Computed values

compound, symmetry, case, functional, ΔE_sub [eV]
tetragonal WSi2, No. 139, "molybdenum-on-tungsten substitution (MoW), 1 out of 9", PET-MAD-S 1.6 (machine-learned potential), -0.44
Ge3Si, No. 31, "boron-on-silicon substitution (BSi), 1 out of 8", PBEsol, 0.70